## Janus SnSSe, two-dimensional (2D) nanosheet, 4 layers
r2SCAN+rVV10 results
remark: doubtful
electron affinity: 6.05 eV

## AlGaO3 (Cm), Cd_Ga center (4-fold site), 1 in 6
SevenNet-l3i5 (machine-learned potential) results
substitution energy: 4.55 eV

## CdSnO3 (C2/m)
PBE results
E_form: -1.36 eV/atom

## CrP (P63/mmc)
PBEsol results
DOS within ~0.2 eV of E_F: 0.587 states/eV per atom
Fermi-surface average of v_F: 3.629 10⁵ m/s

## GeSiO4 (C2221)
PBE results
a: 7.164 Å
unit-cell edge length b: 7.169 Å
cell length c: 7.110 Å
density ρ: 2.996 g/cc
mean NN distance: 1.667 Å
minimum distance between any two atoms: 1.645 Å

## GaB3Sb4 (P-43m)
LDA results
compression modulus: 91 GPa

## ZrS2, neutral V_S center in a sheet, 36-atom cell
PW91 results
work function Φ: 5.14 eV

## B27 TiSi(100) slab, 13.1 Å film
r2SCAN results
remark: doubtful: it includes the strain energy of another functional's geometry
surface energy γ: 2.45 J/m2

## BiSbSTe2 (R3m)
revPBE+D3 results
m_e*: 0.20 mₑ

## InGaS2 (P63mc), neutral In vacancy, under +1.5% of biaxial strain in the (0001) plane, 32-atom cell, from the pure elements
r2SCAN+D4 results
remark: doubtful: it includes the strain energy of another functional's geometry
energy of formation: 3.67 eV

## ZnLiP (F-43m), Mg_Li center, 1 in 16
r2SCAN results
a: 5.725 Å
mean dopant–neighbour distance over the 4 closest atoms: 2.500 Å
per-atom volume change ΔV/V_0: 1.129 %

## Sn3S2Se4 (C2/m)
r2SCAN+D3(BJ) results
volume: 25.3 Å³/atom

## TiCu (Pnma), (100) surface, 5.2 Å film
EAM (force field) results
surface energy γ: 1.63 J/m2

## GaSc2N3 (P-3m1), (10-10) surface, 5.5 Å film
PW91 results
VBM depth below vacuum: 5.46 eV

## BiNa3O4 (Cmmm), N_O center (6-fold site), under -0.8% of biaxial strain in the (001) plane (on the ordered crystal's own axes), 25% N
PBEsol results
net spin magnetic moment per cell: 1 μ_B
largest on-site spin moment: 0.651 μ_B

## HfTaSe3Te (Pm), neutral Se vacancy (site 4 of 6), 24-atom cell, from the pure elements
PET-MAD-S 1.6 (machine-learned potential) results
remark: doubtful: it includes the strain energy of another functional's geometry
energy of formation: 3.72 eV

## wulfenite (MoPbO4) (I41/a), (001) surface plane, 12.0 Å film
PBEsol results
electron affinity: 4.48 eV

## SnGe3S4, two-dimensional (2D) nanosheet
PBEsol results
remark: doubtful
electron affinity: 3.39 eV

## In2PSb (P3m1), Te_Sb center, 1 in 9
PBE+D3 results
calculated E_LUMO − E_HOMO: 0.000 eV

## Zn4MgSSe4(11-20) slab (R3m), 6.0 Å film
PBEsol results
surface energy γ: 0.45 J/m2

## delafossite AlAgO2(11-20) slab (R-3m), 5.8 Å film
HSE06@PBE results
calculated minimum direct band gap: 2.756 eV

## Ni (Fm-3m), (111) surface, 10.0 Å film
r2SCAN results
remark: doubtful: it includes the strain energy of another functional's geometry
surface energy γ: 2.08 J/m2
measured: Ni (Fm-3m): mean surface energy 1.9 J/m² (solid-vapour, near melting point)

## monoclinic Li2CO3(001) slab, 8.4 Å film
PBEsol results
electron affinity: 0.98 eV

## ζ-Fe2N-type W2C(001) slab, 5.2 Å film
PBEsol results
calculated energy gap: 0.00 eV
measured: bulk W2C (orthorhombic, Pbcn): band gap 0 eV (metallic, no gap)